Calculated properties

Calculations on the (311) surface of Y2ZnO4 (space group C2/m) (ending in 2 Y over ZnO4, from the bulk band edges) with HSE06 yield an ionisation energy of 5.86 eV. With HSE06, we obtain for AgCu2TaSe4 (001) (space group P-42m, no. 111) (top layer a half-occupied layer of Ag, then 2 Se, from the bulk band edges) an ionisation energy of 4.69 eV. Calculations on the (010) surface of GaAlN2 (space group Pmc21) (ending in GaN over AlN, from the bulk band edges) with HSE06 yield an ionisation energy of 6.66 eV. With r2SCAN+U, we obtain for Sr2Mn3(HPO4)2(PO4)2 (10-1) (space group P21/c, no. 14) (top layer O, then O and Sr, from the bulk band edges) an ionisation energy of 6.55 eV. Calculations on the (210) surface of ZnGeN2 (zinc germanium dinitride) (space group P21/c, no. 14) (top layer N, then GeN (out of ZnGeN2), Zn (out of ZnGe), Ge (out of ZnGe), ZnN (out of ZnGeN2) and N, from the bulk band edges) with HSE06 yield an ionisation energy of 7.53 eV. With HSE06, we obtain for Ag2BeSiTe4 (001) (space group I-4, no. 82) (top layer a half-occupied layer of AgBe, then 2 Te, from the bulk band edges) an ionisation energy of 5.74 eV. With r2SCAN+rVV10, we obtain for the (10-11) surface of BaCa2Sb2 (space group P-3m1) (ending in Ca over Sb, from the bulk band edges) an ionisation energy of 3.62 eV. Calculations on Ca6FeN5 (10-12) (space group P63/mcm, no. 193) (top layer Ca, then N, Ca, N, Ca and Fe, from the bulk band edges) with r2SCAN yield an ionisation energy of 1.93 eV.